Simulation summary

When P4<sub>2</sub>/mnm iridium oxide (100) on a F-43m aluminum antimonide (110) substrate is calculated with r²SCAN+rVV10 with HSE06 band edges (remark: this method failed a lab check: a barrier's change between two metals on one substrate), the electron barrier is 1.24 eV and the hole barrier is 0.310 eV.
We ran r²SCAN on Ta<sub>3</sub>CN<sub>2</sub> (space group #189) and found that its magnetic moment is 0.00 μB per atom.
We ran r²SCAN+rVV10 on a Fm-3m barium fluoride (110)/R3c silver thioarsenite (11-20) stack and found that its work of separation is 0.389 J/m², its shortest distance across is 2.33 Å and its interface dipole is -1.36 eV.
When a R-3m Bi<sub>2</sub>Te<sub>2</sub>Se(0001)/R-3m bismuth telluride (0001) stack is calculated with r²SCAN+rVV10, the work of separation is 0.307 J/m², the shortest distance across is 3.90 Å and the interface dipole is 0.0311 eV.
When a R-3m magnesium cyanamide (01-12)/P2<sub>1</sub>/c hafnium oxide (10-1) stack is calculated with r²SCAN+rVV10, the work of separation is 1.58 J/m², the shortest distance across is 1.92 Å and the interface dipole is -0.851 eV.
We ran r²SCAN+rVV10 on a Fm-3m calcium fluoride (111)/P6<sub>3</sub>/mmc ScAl<sub>3</sub>C<sub>3</sub>(0001) stack and found that its work of separation is 0.807 J/m², its shortest distance across is 2.14 Å and its interface dipole is -0.830 eV.
We ran r²SCAN+rVV10 with HSE06 band edges on Pm-3m BaSnO3(100) on Amm2 KNbO3(100) and found that its valence offset (film less substrate) is 0.929 eV and its conduction offset (film less substrate) is 0.223 eV.
We ran r²SCAN+rVV10 with HSE06 band edges on P2<sub>1</sub>/m molybdenum ditelluride (001) on a F-43m zinc telluride (110) substrate (remark: this method failed a lab check: a barrier's change between two metals on one substrate) and found that its electron barrier is 1.43 eV and its hole barrier is 0.603 eV.
When a P-3m1 magnesium chloride (0001)/Pnma SrGd<sub>2</sub>O<sub>4</sub>(100) stack is calculated with r²SCAN+rVV10, the work of separation is 0.257 J/m², the shortest distance across is 3.24 Å and the interface dipole is -0.0404 eV.
We ran r²SCAN+rVV10 on a P6<sub>3</sub>/mmc tantalum disulfide (0001)/Pm-3m scandium fluoride (110) stack and found that its shortest distance across is 2.94 Å and its interface dipole is -0.939 eV.
When an iridium(110) contact to 1L gallium telluride is calculated with r²SCAN+rVV10 with HSE06 band edges (remark: this method failed a lab check: a barrier's change between two contacts, against spectra), the electron barrier is 0.872 eV and the hole barrier is 1.25 eV.
We ran r²SCAN on Ca<sub>2</sub>Hf<sub>3</sub>O<sub>8</sub> (space group #12) and found that its formation energy is -3.63 eV per atom.
When the Pa-3 platinum diphosphide (110)/Fd-3m silicon(110) interface, fit 3 is calculated with r²SCAN+rVV10 with HSE06 band edges, the valence offset (film less substrate) is -0.300 eV and the conduction offset (film less substrate) is 0.342 eV.
We ran r²SCAN+rVV10 on W(110) on TiC(001) (rock salt structure) and found that its work of separation is 4.04 J/m², its work of adhesion (at most twice the metal's surface energy) is 4.04 J/m², its contact angle is 88.1 degrees and its spacing is 1.52 Å.
We ran HSE06 with spin–orbit coupling on In0.375Ga0.625As0.625P0.375/In0.4375Al0.5625P on GaAs0.9375P0.0625(001) and found that its electron barrier from the first layer into the second is 0.185 eV, its hole barrier from the first layer into the second is 0.742 eV, its calculated first layer's gap is 1.26 eV and its calculated second layer's gap is 2.18 eV.
We ran r²SCAN+rVV10 with HSE06 band edges on the F-43m aluminum arsenide (111)A/P6<sub>3</sub>/mmc indium monoselenide (0001) interface and found that its valence offset (film less substrate) is 1.10 eV and its conduction offset (film less substrate) is 1.95 eV.